First-principles data

Q: What does hybrid DFT (HSE06) give for the complex formed by substitutional B on the C site and substitutional vanadium on the Si site in 4H-silicon carbide?
A: The defect magnetic moment μ in the q = 0 state is 0 μB, the defect magnetic moment μ in the q = -1 state is 1 μB and the defect magnetic moment μ in the q = -2 state is 2 μB.

Q: What does hybrid DFT (HSE06) give for the Vac_Hf–Vac_O complex in ferroelectric orthorhombic hafnia?
A: The defect magnetic moment μ in the q = -2 state is 0 μB and the defect magnetic moment μ in the q = -3 state is 1 μB.

Task: estimate the hybrid DFT (HSE06) result for the Ca_Ga–Cd_Ga complex in wurtzite gallium(III) nitride (space group P6_3mc) (remark: another spin is within 0.1 eV).
Answer: defect magnetic moment μ in the q = +1 state 1 μB and defect magnetic moment μ in the q = 0 state 0 μB

Task: estimate the hybrid DFT (HSE06) result for the Cl_O–Ge_Zr complex in m-zirconium dioxide.
Answer: defect magnetic moment μ in the q = +1 state 0 μB and defect magnetic moment μ in the q = -1 state 0 μB

Q: What does hybrid DFT (HSE06) give for the Mg_Hf–Sc_Hf complex in ordered Hf0.5Zr0.5O2 (space group Pc) (an ordered alloy)?
A: The defect magnetic moment μ in the q = -1 state is 0 μB and the defect magnetic moment μ in the q = -3 state is 0 μB.

Q: What does hybrid DFT (HSE06) give for C on Al's site next to Mg on Al's site in α-Al2O3 (space group R-3c) (remark: C_Al–Mg_Al(-6) can rearrange into a lower defect; C_Al–Mg_Al(-6) has rearranged away from the named sites; the host may rearrange around C_Al–Mg_Al(-6); some electrons of C_Al–Mg_Al(-6) may be the host's own; C_Al–Mg_Al(-6) may not be converged)?
A: The defect magnetic moment μ in the q = -6 state is 0 μB.

Task: estimate the hybrid DFT (HSE06) result for the C_Si–F_O complex in α-quartz silicon dioxide.
Answer: defect magnetic moment μ in the q = +1 state 0 μB, defect magnetic moment μ in the q = 0 state 1 μB and defect magnetic moment μ in the q = -1 state 0 μB

Task: estimate the hybrid DFT (HSE06) result for the N_Si–H_i complex in silicon-I.
Answer: defect magnetic moment μ in the q = 0 state 0 μB